crystal & symmetry & case & functional & remark & result \\
\hline
Ba4 Hf3 O10 & I4/mmm & K at the Ba position ($\mathrm{K_{Ba}}$), 4e (0, 0, 0.3) & r2SCAN with HSE06 band edges & - & unpaired electrons (charge +1) 0.00; unpaired electrons (charge 0) 1; unpaired electrons (charge -1) 0.00 \\
BaMgO2 & P4/nmm & Ba vacancy & r2SCAN with HSE06 band edges & further charges may be stable & unpaired electrons (charge -1) 1; unpaired electrons (charge -2) 0.00 \\
delta-GeS$_2$ & - & F at the S position ($\mathrm{F_{S}}$), Wyckoff position 16d at (0, 0.25, 0.01) & r2SCAN+rVV10 with HSE06 band edges & - & unpaired electrons (charge +1) 0.00; unpaired electrons (charge 0) 1; unpaired electrons (charge -1) 0.00 \\
α-CuInSe$_2$ & - & In vacancy ($\mathrm{V_{In}}$) & r2SCAN with HSE06 band edges & - & unpaired electrons (charge 0) 1; unpaired electrons (charge -2) 1 \\